DFT results

When Li₂MnSn (F4̄3m) is calculated with r2SCAN, the calculated minimum direct energy gap is 0.35 eV.

When ordered Hg₀.₅Zn₀.₅Po (I4̄2d) is calculated with r²SCAN+rVV10, the incompressibility is 41 GPa.

When Na₄O₅U (I4/m) is calculated with PBE, the calculated minimum direct energy gap is 2.22 eV.

When PS₃V (R3̄) (transition: Néel) is calculated with PBE+U linear response, the Weiss temperature from linear-response exchange parameters is -652 K, the linear-response magnon bandwidth W is 122 meV and the spin-wave velocity (linear response) is 45.3 km s⁻¹.

When CrFeNa₂S₄ (P2/c) is calculated with r2SCAN, the density ρ is 3.24 g cm⁻³, the formation energy with respect to competing phases is 39 meV per atom and the cohesive energy of the solid is 3.81 eV atom⁻¹.

When cristobalite-like BO₄P is calculated with r2SCAN, the shear modulus μ is 66 GPa and the elastic modulus (E) is 148 GPa.

Measurements on MgS (B1, Fm-3m) find a refractive index of 2.271 (at 589 nm). When B3 MgS is calculated with HSE06, on the structure from r²SCANh, of the electrons alone, at long wavelengths, the n_HSE06 is 1.935 and the HSE06 birefringence is 0.000.

When AgHgI₆In (C2) is calculated with PBE, the formation energy from the elements is -0.39 eV atom⁻¹.